Calculated properties

BaO3 (Aea2) | optB88-vdW | lowest zone-center optical phonon frequency (negative if imaginary) 47.38 cm^-1
ordered Mg$_{0.25}$Cd$_{0.75}$O (P$\bar{4}$3m), +0.75% uniaxial strain along [110] | HSE12 | lowest zone-center optical phonon frequency (negative if imaginary) 87.95 cm^-1
LiRuF$_6$ (P312), +1.2% biaxial strain in the (0001) plane | HSE06 | lowest zone-center optical phonon frequency (negative if imaginary) 117.5 cm^-1
cubic CaSiO3 perovskite (Pm-3m) | HSE06 | lowest zone-center optical phonon frequency (negative if imaginary) 230.2 cm^-1
3R-CuInO$_2$, +3.6% shear strain between [0001] and [1-100] | PBE0 | lowest zone-center optical phonon frequency (negative if imaginary) 125.0 cm^-1
Ta$_2$GaC MAX phase (P6$_3$/mmc), +2.4% biaxial strain in the (0001) plane | r²SCAN | lowest zone-center optical phonon frequency (negative if imaginary) 64.59 cm^-1
GeSe (Cmcm), on the lattice of GeTe | rVV10 | lowest zone-center optical phonon frequency (negative if imaginary) 38.70 cm^-1
Ba$_2$PbSnSe$_3$S (Pm) | PBEsol | lowest zone-center optical phonon frequency (negative if imaginary) 33.63 cm^-1
Sc3In3Al2N8 (P2/m), -2% uniaxial strain along [010] | PBEsol | lowest zone-center optical phonon frequency (negative if imaginary) 109.5 cm^-1 | mean high-frequency relative permittivity 8.432 | isotropically averaged refractive index n(λ → ∞) 2.904
AgCuO$_2$ (C2/m) | PBEsol | lowest zone-center optical phonon frequency (negative if imaginary) 83.23 cm^-1
Cd$_2$HgBe$_2$S$_5$ (R3m) | PBEsol | lowest zone-center optical phonon frequency (negative if imaginary) 25.07 cm^-1
ordered YSc$_{0.5}$In$_{0.5}$N$_2$ (Pmmm) | MACE-MPA-0+D3(BJ) (machine-learned potential) | lowest zone-center optical phonon frequency (negative if imaginary) 20.18 cm^-1
MnCo (Pm$\bar{3}$m), +2.4% biaxial strain in the (110) plane | HSE06 (remark: doubtful) | lowest zone-center optical phonon frequency (negative if imaginary) 213.4 cm^-1
half-Heusler HfIrBi (F$\bar{4}$3m) | r²SCAN | lowest zone-center optical phonon frequency (negative if imaginary) 138.3 cm^-1
CuZr$_3$N$_4$ (I4/mmm) | PBEsol | lowest zone-center optical phonon frequency (negative if imaginary) -77.07 cm^-1
ordered Zr$_2$Sn$_{0.5}$Ge$_{0.5}$ (Imma) | r²SCAN | lowest zone-center optical phonon frequency (negative if imaginary) 74.31 cm^-1
Ti2HfN3 (Immm) | PET-OMat-S (machine-learned potential) | lowest zone-center optical phonon frequency (negative if imaginary) 145.7 cm^-1
Ru$_3$Pt$_2$Ni (P4/mmm), +0.75% biaxial strain in the (100) plane | r²SCAN | lowest zone-center optical phonon frequency (negative if imaginary) 85.16 cm^-1
Ca2LaP2 (R-3m) | r2SCAN+D3(BJ) | lowest zone-center optical phonon frequency (negative if imaginary) 99.40 cm^-1
SbI3Br2Cl6 (P-1), at 3 GPa | r2SCAN+D3(BJ) | lowest zone-center optical phonon frequency (negative if imaginary) 53.69 cm^-1
chalcopyrite Ga$_{0.5}$Al$_{0.5}$N | r²SCAN | lowest zone-center optical phonon frequency (negative if imaginary) 218.0 cm^-1 | average lattice thermal conductivity at 300 K 97.23 W/(m K) | κ$_{ph}$(300 K) perpendicular to the c axis 95.72 W/(m K) | isotropic average of the lattice thermal conductivity tensor at 300 K in the absence of isotopic disorder 102.4 W/(m K)
MgTaCu$_4$ (F$\bar{4}$3m) | EAM (force field) | lowest zone-center optical phonon frequency (negative if imaginary) 62.51 cm^-1
Sr$_3$SiO$_5$ (P$\bar{4}$3m) | MACE-MPA-0+D3(BJ) (machine-learned potential) | lowest zone-center optical phonon frequency (negative if imaginary) 82.18 cm^-1
BeLi$_2$Br$_4$ (I$\bar{4}$2m) | PBEsol | lowest zone-center optical phonon frequency (negative if imaginary) 41.83 cm^-1 | mean high-frequency relative permittivity 2.952 | isotropically averaged refractive index n(λ → ∞) 1.718 | signed birefringence (n$_ε$ − n$_ω$) 0.010